According to TASK, an N vacancy plus Cl close to the interface between Si3N4 and a polar face of Al0.25Ga0.75N (1.2 Å into amorphous Si3N4 from interface 1 (metal-polar Al0.25Ga0.75N(0001)/Si3N4)) (remark: one site in one model; includes a wider rearrangement of the stack; the same calculation in HSE06 missed its lab check) has a defect transition level (+2/0) above E_V of Al0.25Ga0.75N of 2.90 eV.

At the HSE06 level, an Al vacancy near the interface of SiO2 deposited on the polar faces of Al0.25Ga0.75N (Al0.25Ga0.75N side of interface 1 (metal face (0001), against SiO2), 5.8 Å deep, coordinated by 4 N) (remark: one site in one model; a metastable level; the defect moves or rebonds away from this site; not converged with the cell's size; an unsure charge correction; this method missed its lab check) shows a defect transition level (+3/+2) above E_V of Al0.25Ga0.75N of 1.34 eV, a (+3/+2) charge transition level below the CBM of Al0.25Ga0.75N of 2.38 eV, an E_t − E_v (+3/+2), a-SiO2 of 2.23 eV and an E_C − E_t (+3/+2, a-SiO2) of 5.24 eV.